Simulation summary

r²SCAN + spin-orbit coupling run on CuCr4S8 (F-43m) finished: spin magnetisation = 0.48 T
r²SCAN + spin-orbit coupling run on elpasolite Cs2KCrF6 finished: spin magnetisation = 0.19 T
r²SCAN + spin-orbit coupling run on CrFe7 (I4/mmm) finished: spin magnetisation = 1.82 T
r²SCAN + spin-orbit coupling run on Y2MnAg (P4/mmm) finished: spin magnetisation = 0.48 T
r²SCAN + spin-orbit coupling run on HfMnCo2 (Fm-3m) finished: spin magnetisation = 1.08 T
r²SCAN + spin-orbit coupling run on Nb3Co3C (Fd-3m) finished: spin magnetisation = 0.55 T
r²SCAN + spin-orbit coupling run on Ti2Fe21B6 (Fm-3m) finished: spin magnetisation = 1.83 T
r²SCAN + spin-orbit coupling run on Eu2H2IBr (P4mm) finished: spin magnetisation = 1.22 T
r²SCAN + spin-orbit coupling run on eta-Mo3Mn3C finished: spin magnetisation = 0.37 T
r²SCAN + spin-orbit coupling run on Fe22ZnC6 (Fm-3m) finished: spin magnetisation = 2.13 T
r²SCAN + spin-orbit coupling run on Ti5Fe4Ni (P4/mmm) finished: spin magnetisation = 0.12 T
r²SCAN + spin-orbit coupling run on SrFe4Al8 (I4/mmm) finished: spin magnetisation = 0.49 T
r²SCAN + spin-orbit coupling run on TiVRuSn (F-43m) finished: spin magnetisation = 0.55 T
r²SCAN + spin-orbit coupling run on Mn2Co3Ge (P-3m1) finished: spin magnetisation = 1.53 T
r²SCAN + spin-orbit coupling run on Eu2IBr3 (P63mc) finished: spin magnetisation = 0.73 T
r²SCAN + spin-orbit coupling run on ZrCo4Sn (F-43m) finished: spin magnetisation = 0.84 T